First-principles data

When triclinic scandium platinum germanide Sc<sub>16</sub>Pt<sub>7</sub>Ge<sub>8</sub> (No. 1) is calculated with r2SCAN meta-GGA, the ΔH<sub>f</sub> is -1.1 eV/atom.

We ran r2SCAN+rVV10 on Hf3ZrO8 (P-1) and found that its ΔH<sub>f</sub> is -3.8 eV/atom.

When orthorhombic Ni<sub>5</sub>Al<sub>6</sub> intermetallic (No. 71) is calculated with r2SCAN meta-GGA, the ΔH<sub>f</sub> is -0.6 eV/atom.

We ran r2SCAN meta-GGA on Tl4PbU3O12 (Im-3m) and found that its ΔH<sub>f</sub> is -2.4 eV/atom.

We ran r2SCAN meta-GGA on orthorhombic cobalt iridium silicide CoIrSi (No. 62) and found that its ΔH<sub>f</sub> is -0.5 eV/atom.

We ran r2SCAN+rVV10 on Mg2HgZnSe4 (I-42m) and found that its ΔH<sub>f</sub> is -1.0 eV/atom.

When trigonal TaSm<sub>2</sub>C<sub>2</sub>N (No. 164) is calculated with r2SCAN meta-GGA, the ΔH<sub>f</sub> is -0.9 eV/atom.

We ran r2SCAN meta-GGA on orthorhombic strontium copper silicide SrCuSi (No. 71) and found that its ΔH<sub>f</sub> is -0.3 eV/atom.

When hexagonal Fe<sub>2</sub>Pd intermetallic (No. 194) is calculated with r2SCAN meta-GGA, the ΔH<sub>f</sub> is 0.0 eV/atom.

When orthorhombic ruthenium niobium oxide Ru<sub>7</sub>Nb<sub>3</sub>O<sub>20</sub> (No. 65) is calculated with r2SCAN meta-GGA, the ΔH<sub>f</sub> is -1.7 eV/atom.

When hexagonal manganese niobium oxide MnNb<sub>3</sub>O<sub>6</sub> (No. 182) is calculated with r2SCAN meta-GGA, the ΔH<sub>f</sub> is -2.5 eV/atom.

We ran r2SCAN+rVV10 on orthorhombic neptunium(III) telluride (Np<sub>2</sub>Te<sub>3</sub>) (No. 62) and found that its ΔH<sub>f</sub> is -1.4 eV/atom.